rhombohedral CaSrNCl (R3m, no. 160) / SCAN+rVV10 (remark: doubtful) / direction-averaged hole mass m_h (harmonic mean) 2.821 m₀
orthorhombic cadmium zinc selenide (CdZnSe2) (Pmn21, no. 31) / hybrid DFT (HSE06) / direction-averaged hole mass m_h (harmonic mean) 0.325 m₀
Cs3RbSr4Sb4 (I4mm) / DFT (PBEsol) / direction-averaged hole mass m_h (harmonic mean) 0.833 m₀ / Hill shear modulus 7.17 GPa / modulus of elasticity (Hill average) 18.75 GPa / maximum zone-centre phonon frequency ω_max of the modelled cell 148.2 cm⁻¹ / excess enthalpy over a mechanical mixture of P4/nmm RbSrSb and P4/nmm CsSrSb 0.784 meV atom⁻¹ / Poisson's ratio (Voigt–Reuss–Hill average) 0.307
monoclinic Ga2TeS (P2/m, no. 10) / rev-vdW-DF2 (remark: doubtful: the gap is so narrow that the bands may be inverted) / direction-averaged hole mass m_h (harmonic mean) 0.154 m₀
orthorhombic rubidium lithium arsenide (Rb2LiAs) (Cmcm, no. 63) / rMS-RPBEl (remark: doubtful) / direction-averaged hole mass m_h (harmonic mean) 3.276 m₀
monoclinic HfTeSe4 (P2/m, no. 10), free-standing 2D crystal, 1 layer / DFT-LDA / direction-averaged hole mass m_h (harmonic mean) 0.223 m₀
orthorhombic BaHSeBr (Cmc21, no. 36) / PBEsol+D3(BJ) / direction-averaged hole mass m_h (harmonic mean) 1.574 m₀
Ga3AlIn4S6Se2, free-standing 2D crystal / DFT (PBEsol) / direction-averaged hole mass m_h (harmonic mean) 3.749 m₀ / mixing enthalpy ΔH_mix with respect to In2Ga2S3Se and In2Al2S3Se in the same 2D structure -2.814 meV atom⁻¹